At the WC level, Ni₄PtAl₃ (P4/mmm) shows a calculated band gap of 0.00 eV. At the HSE level, Mg12Zn2In3Ga (P-6) (+3% biaxial strain in the (10-10) plane, other dimensions held) shows a calculated band gap of 0.00 eV.